Compound; Symmetry; System; Method; Remark; Result
O interstitial near the interface between HfO2/SiO2 and Si0.5Ge0.5(001) strained to Si; -; 0.1 Å deep in a-SiO2 from interface 1 (top (001) surface of Si0.5Ge0.5), bonded to 2 Si at q = 0, to 2 Si at q = -2; HSE06; "one site in one model; one charge is only metastable; the defect moves or rebonds away from this site; not converged with the cell's size; this method missed its lab check"; "trap energy ET − EV for the -1/-2 transition, with respect to the Si0.5Ge0.5 valence band 0.96 eV; trap level (-1/-2) below EC of Si0.5Ge0.5 -0.23 eV; -1/-2 trap level above the valence band edge of amorphous SiO2 5.45 eV; depth of the (-1/-2) defect level below the conduction band edge of amorphous SiO2 2.02 eV; -1/-2 trap level above the valence band edge of amorphous HfO2 4.67 eV; depth of the (-1/-2) defect level below the conduction band edge of amorphous HfO2 0.88 eV"
wurtzite aluminum nitride; No. 186; N self-interstitial adjacent to a Ge-on-Al substitution, charge +1, Cs symmetry, local vibrational mode: the only one, mainly a stretch of N-N; RPBE at r2SCAN's lattice; -; harmonic vibrational frequency 1251 1/cm
reactant complex of the gas-phase oxygen transfer Mo(CH2CHCHCH2)2 + N2O → MoO(CH2CHCHCH2)2 + N2; -; spin multiplicity 3; ωB97X-D3(BJ); -; "r(N–O) of the scissile bond 1.33 Å; MBO of the N–O bond that breaks in the reaction 1.10; d(Mo–O) for the bond formed by the reaction 2.16 Å; molybdenum-oxygen bond order from Mayer analysis for the bond that the reaction forms 0.49"
cubic BN (F-43m) with Ge at 3.12% of the N positions and a dopant density of 2.7 × 10²¹ /cm³; -; periodic impurity array (q = 0), undoped r2SCAN latt. params., site sym. 3m, w/o SOC; LAK on r2SCAN geometries; "not checked against measurements; another form is close in energy, and other methods may prefer it"; "calculated average energy of the spin-majority Ge p gap state, referenced to the valence-band maximum 1.88 eV; calculated majority-spin Ge p gap-level bottom above the VBM 1.38 eV; calculated upper edge of the majority-spin Ge p in-gap level relative to the VBM 2.20 eV; fractional occupation of the in-gap Ge p level in the majority spin channel 100 %; fraction of the majority-spin Ge p in-gap state localized on Ge 33 %"
a-InGaZnO (In:Ga:Zn = 2:1:3); -; Zn atom (bonded to 4 O at 1.87 to 2.08 Å), defect-free, melt-quenched sample 4; LAK on r2SCAN geometries; "such values missed their lab check; a learned potential made the glass; the sign means little, as η is near 1"; ⁶⁷Zn NMR quadrupolar coupling parameter C_Q -26.9 MHz
gas-phase dissociative ionization e⁻ + SbMe2Ph → SbMePh + CH3⁺ + 2 e⁻; -; -; PBE0-D3(BJ)//ωB97X-D3(BJ); not checked against measurements; thermodynamic threshold energy at 0 K 12.39 eV
β-Si3N4(10-10) with NH2 and NH coverages of 4.5 and 4.5 nm⁻²; -; "band of the scissor of NH2 bonded to Si (the lower in wavenumber of 2 such; one mode per cell) at the reacting site after the step N-H* + Hf(NMe2)4 → N-Hf(NMe2)3* + HNMe2, in-plane cell area of 1.3 nm²"; rev-vdW-DF2; "such values missed their lab check in r2SCAN+rVV10; the product may have lower forms"; harmonic frequency 1515 1/cm
OH-terminated m-HfO2(-111) (terminal OH: 2.3 nm⁻², bridging OH: 2.3 nm⁻²); -; "Al atom (in C2H6Al; bonded to 2 C, and to 2 O of the surface) of the adsorbed product of the step O-H* + AlMe3 → O-AlMe2* + CH4, θ = 0.76 nm⁻²"; HSE06 ΔSCF on r2SCAN+rVV10 geometries; "not checked against measurements; the product may have lower forms"; Al 2p3/2 core-level shift vs. Al bonded to 3 C in gas-phase Al(CH3)3 -1.26 eV
gas-phase reaction Hf(OH)I3 + H2O → Hf(OH)2I2 + HI; -; -; transition-state theory with Eckart tunneling on PBE0-D3(BJ)//ωB97X-D3(BJ); the same calculation in ωB97M-V missed its lab check on rates; "log10 rate constant (cm3 molecule-1 s-1, 100 °C, high-P limit) -16.3; log10 rate constant (cm3 molecule-1 s-1, 200 °C, high-P limit) -15.5; log10 rate constant (cm3 molecule-1 s-1, 300 °C, high-P limit) -15.0; log10 rate constant (cm3 molecule-1 s-1, 400 °C, high-P limit) -14.6"
α-cristobalite SiO2(101) with 4.9 single silanols per nm²; -; "O atom (in C4H12NOSi; bonded to H and Si; accepting an H bond from O, donating an H bond to O) of the adsorbed product of the step O-SiH2(NHtBu)* + OH → O-SiH(NHtBu)(OH)* + H (earlier: SiH2(NHtBu)2 binds at O-H and loses NHtBu as tBuNH2), coverage 0.61 per nm²"; r2SCAN on r2SCAN+rVV10 geometries; the product may have lower forms; "net Bader charge of the oxygen atom in the ground state -1.49 e; O Bader charge (core-hole state, incl. hole charge) -0.86 e; Bader electrons gained by the adsorbate upon core-hole creation (overestimates the charge transfer) 0.13"
interstitial F in the Mo(100) subsurface; -; 8 F adatoms per cell (10.1 nm⁻²), the most weakly bound one moved to its preferred subsurface site no deeper than 2.15 Å while the rest remain adsorbed; RPBE on rescaled rev-vdW-DF2 geometries; the same calculation in rev-vdW-DF2 missed its lab check on pure metals; ΔE vs. F(ads) 4.31 eV
gaseous MoOCl(NMe2); -; name: chloro(dimethylamido)oxomolybdenum; binary-encounter-Bethe (BEB) theory on G0W0 levels//ωB97X-D3(BJ); "not checked against measurements; a ground state's spin is unsure"; "Maxwellian EII rate coefficient at kT_e = 2 eV 5.9e-16 m³/s; Maxwellian EII rate coefficient at kT_e = 3 eV 4.3e-15 m³/s; Maxwellian EII rate coefficient at kT_e = 5 eV 2.6e-14 m³/s; Maxwellian EII rate coefficient at kT_e = 10 eV 1.3e-13 m³/s"